Simulation summary

formula & symmetry & system & theory & remark & result \\
\hline
WAl$_{2}$O$_{6}$ & No. 136 & $\mathrm{Va_{O}}^{×}$ defect, under O-rich conditions, 8j site with fractional coordinates 0.3, 0.3, 0.33 & r2SCAN & - & unrelaxed defect formation energy 6.65 eV; change in net magnetic moment 1.9 μB \\
In$_{3}$TlF$_{10}$ & No. 51 & $\mathrm{Va_{Tl}}^{×}$ defect, Tl-rich limit & r2SCAN & - & unrelaxed defect formation energy 4.76 eV; change in net magnetic moment 1 μB \\
CuAu-type InCuS$_{2}$ & - & $\mathrm{Va_{Cu}}^{×}$ defect, Cu-rich limit & r2SCAN & - & unrelaxed defect formation energy 0.77 eV \\
Zr3Si & P42/n & neutral Zr vacancy, site 8g at 0.03 0.57 0.24, Zr-rich & r2SCAN & - & unrelaxed defect formation energy 3.12 eV \\
Bi$_{2}$Ca$_{4}$O$_{9}$ & No. 165 & $\mathrm{Va_{Bi}}^{×}$ defect, Bi-rich limit & r2SCAN & - & unrelaxed defect formation energy 11.26 eV; change in net magnetic moment 1 μB \\
Ir$_{3}$Si$_{5}$ & No. 14 & $\mathrm{Va_{Ir}}^{×}$ defect, Wyckoff 4e, x = 0.05, y = 0.25, z = 0.26, iridium-rich growth conditions & r2SCAN & - & unrelaxed defect formation energy 5.20 eV \\
Ni$_{2}$ZrSi$_{2}$ & No. 139 & $\mathrm{Va_{Zr}}^{×}$ defect, Zr-rich limit & r2SCAN & - & unrelaxed defect formation energy 4.52 eV; change in net magnetic moment 0.0 μB \\
ZnAlAsSe & R3m & neutral As vacancy, As-rich & r2SCAN & ends as Zn on As's site beside a vacancy of Zn & unrelaxed defect formation energy 5.09 eV; change in net magnetic moment 1 μB \\
CoSr$_{2}$TeO$_{6}$ & No. 14 & $\mathrm{Va_{Te}}^{×}$ defect, Te-rich limit & r2SCAN+U & - & unrelaxed defect formation energy 12.91 eV; change in net magnetic moment 2 μB \\
orthorhombic RuB$_{2}$ & - & $\mathrm{Va_{B}}^{×}$ defect, B-rich limit & r2SCAN & - & unrelaxed defect formation energy 1.28 eV; change in net magnetic moment 0.0 μB \\
delafossite AlAgO$_{2}$ & No. 166 & $\mathrm{Va_{O}}^{×}$ defect, O-rich limit & r2SCAN & - & unrelaxed defect formation energy 5.81 eV; change in net magnetic moment 0.0 μB \\
Pb$_{3}$Th & No. 221 & $\mathrm{Va_{Pb}}^{×}$ defect, Pb-rich limit & r2SCAN & - & unrelaxed defect formation energy 0.72 eV \\
InRhCa & No. 62 & $\mathrm{Va_{In}}^{×}$ defect, In-rich limit & r2SCAN & ends as Rh on In's site beside a vacancy of Rh & unrelaxed defect formation energy 2.69 eV; change in net magnetic moment 0.0 μB \\
GaHf$_{2}$C & No. 194 & $\mathrm{Va_{C}}^{×}$ defect, C-rich limit & r2SCAN & - & unrelaxed defect formation energy 3.81 eV \\
BaPtZnSn2 & P4/nmm & neutral Zn vacancy, Zn-rich & r2SCAN & - & unrelaxed defect formation energy 0.74 eV; change in net magnetic moment 0.0 μB \\
Y$_{2}$C$_{3}$N$_{6}$ & No. 12 & $\mathrm{Va_{C}}^{×}$ defect, 4i, frac. coords. 0.33 0 0.91, μ_C at the C-rich limit & r2SCAN & - & unrelaxed defect formation energy 8.12 eV; change in net magnetic moment 2 μB \\